Simulation summary

Within DFT (r2SCAN), the recoil ejection of Mg from the surface of (100) surface of MgO, initially bare, where 2.8 O per nm² are each replaced by 2 F (outermost Mg atom with 4 Mg-F bonds to the surface, recoil along the outward surface normal, 1.41 nm² cell, 0 K) is found to have a mean length of its Mg-F bonds to the surface (before the kick) of 1.96 Å, a Bader charge of the kicked Mg (before the kick) of 1.74 e and a mean Bader charge of the F bonded to it (before the kick) of -0.87 e.